Computed values

r²SCAN run on LiPrO2 (space group P2_1/c), (102) facet, outermost layer PrO, subsurface O (remark: 4f levels left out) finished: energy of the lowest unoccupied surface state below the CBM = 0.31 eV, half the trace of the surface stress tensor (tensile positive) = 0.6 N/m
r²SCAN run on antiperovskite Mn3PdN, neutral Pd-site vacancy (V_Pd), Pd-rich conditions finished: unrelaxed defect formation energy = 2.33 eV, variation of the total magnetic moment = 0.6 μ_B
r²SCAN+rVV10 run on BaLaAgSe3 (space group Cmcm), (130) surface, ending in Ag over BaSe finished: half the trace of the surface stress tensor (tensile positive) = 0.6 N/m
r²SCAN run on Cu2SiSeS2 (space group Imm2), (100) facet, outermost layer Cu2SiSeS2, subsurface Cu2SiSeS2 finished: energy of the lowest unoccupied surface state below the CBM = 0.19 eV, half the trace of the surface stress tensor (tensile positive) = 0.7 N/m
HSE run on zircon-type hafnium orthosilicate, Ti–vacancy defect pair (Ti_Hf–V_Si) (remark: Ti_Hf–v_Si(-4) may not be converged; Ti_Hf–v_Si can rearrange into a lower defect; v_Si(-4) may not be converged; v_Si can rearrange into a lower defect) finished: association energy (EF at midgap, energy cost of separating the pair) = 1.19 eV
r²SCAN run on LaPdAl3 (space group I4mm), neutral La-site vacancy (V_La), La-rich conditions finished: defect formation enthalpy ΔHf = 4.47 eV
r²SCAN run on Ti3Pt5 (space group Ibam), (011) facet, outermost layer a half layer of Pt, subsurface a half layer of Pt and Pt finished: outward displacement of the outermost Pt atoms relative to the slab centre = -0.25 Å
r²SCAN with HSE06 band edges run on gallium(III) nitride, Pb dopant on a Ga site (Pb_Ga), growth conditions giving the lowest defect formation energy finished: formation energy in the +1 charge state with the Fermi level at the valence band maximum = 1.84 eV